First-principles data

## ordered SnS0.5Te0.5 (Cm), uniaxial [100] strain of -3%
r2SCAN results
calculated E_g: 0.20 eV

## ordered Sn0.5Si0.5O2 (I-4)
PBE0@PBE results
calculated E_g: 5.69 eV